(2×2) reconstruction of clean GaAs(111)B, neutral S atom on As's site, A = 1.66 nm² per surface cell by r2SCAN+rVV10 (remark: includes a rearrangement of the surface) -> mean length of the S atom's bonds to the host (in an adatom's place) 2.26 Å, mean length of the S atom's bonds to the host (in the top atomic layer (a site that bears an adatom)) 2.39 Å